{"formula": "Re(0001)/ZnO2H2(010) junction", "xc": "r²SCAN+rVV10", "remark": "this method failed a lab check: work of separation", "ideal work of separation [J m⁻²]": 1.59}
{"formula": "P63/mmc AlTi4N3(0001) on C2/c ZrMo2O8(20-1)", "xc": "r²SCAN+rVV10", "smallest cross-interface atomic separation [Å]": 1.95, "interface dipole potential step ΔV [eV]": -0.0860}
{"formula": "SiO2(001) (I-42d)/Tl2PtCl6(111) heterojunction, coincidence cell 3", "xc": "r²SCAN+rVV10 with HSE06 band edges", "valence band discontinuity ΔEv (positive if higher in SiO2) [eV]": -1.82, "conduction band discontinuity ΔEc (positive if higher in SiO2) [eV]": 3.44}
{"formula": "amorphous Al0.5Ta0.5O1.45N0.36 on 4H-SiC", "xc": "r²SCAN with hybrid band edges", "remark": "a learned potential made the glass", "valence band discontinuity ΔEv (positive if higher in 4H-SiC) [eV]": 1.62}
{"formula": "GaP(110)/FeSi(110) heterojunction", "xc": "r²SCAN+rVV10 with HSE06 band edges", "valence band discontinuity ΔEv (positive if higher in GaP) [eV]": -0.113, "conduction band discontinuity ΔEc (positive if higher in GaP) [eV]": 0.644}
{"formula": "Pnma TiSi(001) on R-3m KDyS2(10-14)", "xc": "r²SCAN+rVV10", "smallest cross-interface atomic separation [Å]": 2.44, "interface dipole potential step ΔV [eV]": 0.860}
{"formula": "vertical MoSeTe/PtSe2 heterostructure of monolayers", "xc": "r²SCAN+rVV10 with HSE06 band edges", "remark": "this method failed a lab check: barrier for holes", "valence band discontinuity ΔEv (positive if higher in PtSe2) [eV]": -0.700}
{"formula": "P63/mmc MnSb(10-10) on Aea2 Si2CN4(100)", "xc": "r²SCAN+rVV10 with HSE06 band edges", "remark": "this method failed a lab check: a barrier's change between two metals on one substrate", "n-SBH [eV]": 3.52, "p-SBH [eV]": 2.25}